* amorphous InGaZnO4, Ga atom (neighbours O at 1.90, 1.91 and 2.01 Å; nearest metal Ga at 2.71 Å; 3.34 Å from the defect) with the most spin in its sphere at an O vacancy (charge +1; the missing O was bonded to 2 Ga and 1 Zn; nearest metals Ga at 1.1 Å, Zn at 2.1 Å, Ga at 2.8 Å, Ga at 3.0 Å and Ga at 3.2 Å): LAK on r2SCAN geometries (remark: a learned potential made the glass; this form is never the stable one in HSE06) s-projected atomic spin population (PAW sphere) 0.234 electrons, l = 1 projected spin population in the atom's PAW augmentation sphere 0.128 electrons, local d spin magnetization in the PAW sphere -0.008 electrons
* amorphous InGaZnO_x (In/Ga/Zn molar ratio 1/3/6), Ga atom (neighbours O at 1.79, 1.81, 1.86 and 1.92 Å; nearest metal Zn at 2.86 Å; 4.04 Å from the defect) at an O vacancy (charge +1; the missing O was bonded to 1 Ga and 3 Zn; nearest metals Ga at 1.8 Å, Zn at 1.9 Å, Zn at 2.1 Å, Zn at 2.6 Å and Zn at 3.3 Å): LAK on r2SCAN geometries (remark: a learned potential made the glass; this form is never the stable one in HSE06) s-projected atomic spin population (PAW sphere) 0.001 electrons, l = 1 projected spin population in the atom's PAW augmentation sphere 0.001 electrons, local d spin magnetization in the PAW sphere 0.001 electrons